GaBP2 in R3m by PBEsol (remark: without LO-TO splitting) -> highest optical phonon frequency at Γ 722 cm^-1
titanium platinum silicide TiPtSi2 in P21/m by PET-OMAD-S (machine-learned potential) (remark: without LO-TO splitting) -> highest optical phonon frequency at Γ 385 cm^-1
Fe2CoNi in I-4m2 by MACE-MPA-0 (machine-learned potential) (remark: without LO-TO splitting) -> highest optical phonon frequency at Γ 241 cm^-1
Fe3Ni2 intermetallic in C2/m by EAM (force field) (remark: without LO-TO splitting) -> highest optical phonon frequency at Γ 281 cm^-1
Ru2Ni2Cu intermetallic in C2/m by PET-OMat-S (machine-learned potential) (remark: without LO-TO splitting) -> highest optical phonon frequency at Γ 258 cm^-1
BaSeS3 in P21/m by PET-OMat-S (machine-learned potential) (remark: without LO-TO splitting) -> highest optical phonon frequency at Γ 381 cm^-1
cobalt nickel boride CoNi3B2 in Fmm2 by MACE-MPA-0 (machine-learned potential) (remark: without LO-TO splitting) -> highest optical phonon frequency at Γ 487 cm^-1
Al4P3As in R3m by PBE (remark: without LO-TO splitting) -> highest optical phonon frequency at Γ 447 cm^-1
yttrium scandium indium nitride YSc2In2N5 in Immm by PET-OMAD-S (machine-learned potential) (remark: without LO-TO splitting) -> highest optical phonon frequency at Γ 604 cm^-1
FeCoNiAl intermetallic in P4mm by PET-OMat-S (machine-learned potential) (remark: without LO-TO splitting) -> highest optical phonon frequency at Γ 331 cm^-1
MnNiSeTe in P3m1 by PBE (remark: doubtful; without LO-TO splitting) -> highest optical phonon frequency at Γ 188 cm^-1
Fe2PtNi9 in P-3m1 by SevenNet-0 (machine-learned potential) (remark: without LO-TO splitting) -> highest optical phonon frequency at Γ 281 cm^-1
Hf3C2N in I4/mmm by PET-OMat-S (machine-learned potential) (remark: without LO-TO splitting) -> highest optical phonon frequency at Γ 615 cm^-1
AgCrSeTe in R3m by PET-OMat-S (machine-learned potential) (remark: without LO-TO splitting) -> highest optical phonon frequency at Γ 283 cm^-1
Sb4Se3Te3 in P-1 by MACE-MPA-0+D3(BJ) (machine-learned potential) (remark: without LO-TO splitting) -> highest optical phonon frequency at Γ 185 cm^-1
CuAlNCl in P3m1 by PBE (remark: without LO-TO splitting) -> highest optical phonon frequency at Γ 679 cm^-1